DFT results

crystal, symmetry, system, functional, result
orthorhombic Ta₂AlLuO₈, Cmmm, on the lattice of ScAlTa2O8, HSE, average nearest-neighbor distance 1.943 Å; mean Lu-site bond distance (CN = 6) 2.154 Å
tetragonal Cs₂PoI₆, I4/m, "+4.5% biaxial strain in the (001) plane, other dimensions held", r²SCAN, average nearest-neighbor distance 3.289 Å; distance from polonium to the closest atom in its first coordination shell 3.019 Å; distance from polonium to the furthest atom in its first coordination sphere 3.028 Å
Sr2Cd2SiGe, P4mm, on the lattice of Sr2Mg2SiGe, r²SCAN, average nearest-neighbor distance 2.993 Å; mean Cd-site bond distance (CN = 4) 2.851 Å
trigonal Sn₄HfS₆Se₄, P3m1, "+1.5% biaxial strain in the (0001) plane, other dimensions held", r2SCAN+D3(BJ), average nearest-neighbor distance 2.628 Å; distance from selenium to the closest atom in its first coordination shell 2.671 Å; distance from selenium to the furthest atom in its first coordination sphere 2.692 Å
rhombohedral Sn₃TeSe₈, R-3m, +1.5% shear strain between [11-20] and [0001], r2SCAN+D3(BJ), average nearest-neighbor distance 2.723 Å; distance from tin to the closest atom in its first coordination shell 2.714 Å; distance from tin to the furthest atom in its first coordination sphere 2.720 Å
tetragonal Au₂CoSc₃, P4/mmm, on the lattice of Sc3CoPd2, GGA-PBEsol, average nearest-neighbor distance 2.748 Å; mean Au-site bond distance (CN = 14) 3.005 Å
chalcopyrite InCuS₂, -, "+3% biaxial strain in the (001) plane, other dimensions held", r²SCAN, average nearest-neighbor distance 2.407 Å; distance from indium to the closest atom in its first coordination shell 2.529 Å; distance from indium to the furthest atom in its first coordination sphere 2.529 Å
ZnPbP2, I-42d, on the lattice of ZnSnP2, r²SCAN, average nearest-neighbor distance 2.393 Å; mean Pb-site bond distance (CN = 4) 2.575 Å
Cu2In4SbPSe4, C222, on the lattice of Cu2In4SbPTe4, r²SCAN, average nearest-neighbor distance 2.643 Å; mean Se-site bond distance (CN = 4) 2.671 Å
tetragonal Cu₈Co, I4/mmm, on the lattice of CoNi8, r²SCAN, average nearest-neighbor distance 2.456 Å; mean Cu-site bond distance (CN = 12) 2.461 Å
hexagonal CaLiP, P-6m2, on the lattice of LiSrP, r²SCAN, average nearest-neighbor distance 2.735 Å; mean Ca-site bond distance (CN = 12) 3.260 Å
tetragonal CuRuHfSi₂, I-4m2, "+2.25% biaxial strain in the (001) plane, other dimensions held", r²SCAN, average nearest-neighbor distance 2.474 Å; distance from hafnium to the closest atom in its first coordination shell 2.947 Å; distance from hafnium to the furthest atom in its first coordination sphere 3.218 Å
cubic MgTe, F-43m, on the lattice of MnTe, r²SCAN, average nearest-neighbor distance 2.763 Å; mean Mg-site bond distance (CN = 4) 2.763 Å
tetragonal Ni₂YGeAs, I4mm, on the lattice of YNi2GeP, r²SCAN, average nearest-neighbor distance 2.440 Å; mean As-site bond distance (CN = 5) 2.329 Å
tetragonal ZrSi₃C₄, P-4m2, on the lattice of TiSi3C4, HSE, average nearest-neighbor distance 1.892 Å; mean Zr-site bond distance (CN = 4) 2.098 Å
tetradymite (Bi₂Te₂S), -, +2.4% shear strain between [11-20] and [0001], r2SCAN+rVV10, average nearest-neighbor distance 3.009 Å; distance from tellurium to the closest atom in its first coordination shell 3.027 Å; distance from tellurium to the furthest atom in its first coordination sphere 3.034 Å
trigonal Ge₃C, P-3m1, on the lattice of Si3C, GGA-PBEsol, average nearest-neighbor distance 2.026 Å; d_avg (Ge site to first-shell neighbours) 2.129 Å
rhombohedral Mg₆SeTe₅, R3, "+3% biaxial strain in the (10-10) plane, other dimensions held", HSE, average nearest-neighbor distance 2.761 Å; distance from tellurium to the closest atom in its first coordination shell 2.817 Å; distance from tellurium to the furthest atom in its first coordination sphere 2.878 Å
orthorhombic GaRuMg, Pmmm, "+2.4% biaxial strain in the (100) plane, other dimensions held", r²SCAN, average nearest-neighbor distance 2.610 Å; distance from ruthenium to the closest atom in its first coordination shell 2.534 Å; distance from ruthenium to the furthest atom in its first coordination sphere 2.950 Å
trigonal AlGaInAs₃, P3m1, "+3% uniaxial strain along [0001], other dimensions held", r²SCAN, average nearest-neighbor distance 2.519 Å; distance from indium to the closest atom in its first coordination shell 2.600 Å; distance from indium to the furthest atom in its first coordination sphere 2.692 Å
trigonal ZrGeS₃Te, P3m1, on the lattice of ZrSnS3Te, r2SCAN+rVV10, average nearest-neighbor distance 2.592 Å; mean Ge-site bond distance (CN = 6) 2.523 Å
phenacite-type Ge₃N₄, -, +1.2% shear strain between [1-100] and [11-20], r²SCAN, average nearest-neighbor distance 1.834 Å; distance from germanium to the closest atom in its first coordination shell 1.831 Å; distance from germanium to the furthest atom in its first coordination sphere 1.846 Å
wurtzite ZnS, -, "-2.4% uniaxial strain along [11-20], other dimensions held", r²SCAN, average nearest-neighbor distance 2.313 Å; distance from zinc to the closest atom in its first coordination shell 2.313 Å; distance from zinc to the furthest atom in its first coordination sphere 2.320 Å
α-HgS, -, +0.75% shear strain between [0001] and [1-100], HSE06+D3, average nearest-neighbor distance 2.366 Å; distance from sulfur to the closest atom in its first coordination shell 2.365 Å; distance from sulfur to the furthest atom in its first coordination sphere 2.366 Å
rhombohedral InGaSSe, R3m, on the lattice of ScInSSe, GGA-PBEsol, average nearest-neighbor distance 2.673 Å; mean Ga-site bond distance (CN = 6) 2.580 Å
rhombohedral GaIn₃Se₂S₂, R3m, "+3% uniaxial strain along [11-20], other dimensions held", r2SCAN+D3(BJ), average nearest-neighbor distance 2.544 Å; distance from indium to the closest atom in its first coordination shell 2.528 Å; distance from indium to the furthest atom in its first coordination sphere 2.791 Å
tetragonal ordered Hf₀.₅Zr₀.₅Mo, P4/mmm, on the lattice of HfTaMo2, r²SCAN, average nearest-neighbor distance 2.825 Å; mean Zr-site bond distance (CN = 8) 2.823 Å
monoclinic ordered W₀.₅Mo₀.₅Al, Pm, on the lattice of WMoNi2, r²SCAN, average nearest-neighbor distance 2.527 Å; mean Al-site bond distance (CN = 11) 2.625 Å
tetragonal MnV₂, I4/mmm, "-1.5% biaxial strain in the (110) plane, other dimensions held", r²SCAN, average nearest-neighbor distance 2.439 Å; distance from manganese to the closest atom in its first coordination shell 2.439 Å; distance from manganese to the furthest atom in its first coordination sphere 2.464 Å
CdZn2SSe2, Cm, "+3% uniaxial strain along [100], other dimensions held", r²SCAN, average nearest-neighbor distance 2.444 Å; distance from cadmium to the closest atom in its first coordination shell 2.575 Å; distance from cadmium to the furthest atom in its first coordination sphere 2.688 Å
orthorhombic PdNbSi, Pnma, on the lattice of HfPdSi, GGA-PBEsol, average nearest-neighbor distance 2.537 Å; mean Nb-site bond distance (CN = 15) 3.015 Å
trigonal Al₃In₃PSb₅, P3m1, on the lattice of In3Al3PAs5, r²SCAN, average nearest-neighbor distance 2.480 Å; mean Sb-site bond distance (CN = 4) 2.563 Å